Crystal	Case	Theory	Remark	Shortest bond length C-H [Å]	Longest bond length C-H [Å]	Bond length C-N [Å]	Bond length C-C [Å]	Height above the adsorbate-free surface's top heavy atom [Å]
a-SiO2 functionalized with OH at 4.1 groups/nm²	C atom (in a molecule with no bond to the surface; bonded to 2 H, N and C; one of 3 alike) of intact adsorbed NEt3, coverage 0.69 per nm²	r²SCAN+rVV10	one small patch, and a learned potential made the glass; the surface is metastable, as it has a lower form; at best metastable, as a reacted form is lower	1.09	1.10	1.47	1.52	2.4